Pt3Rb2S4 (space group Fmmm); WC (remark: doubtful: it includes the strain energy of another functional's geometry); E_form: -0.74 eV atom⁻¹
Ta5Mn (space group Cmmm); SevenNet-l3i5 (machine-learned potential); cell volume per atom: 17.2 Å³/atom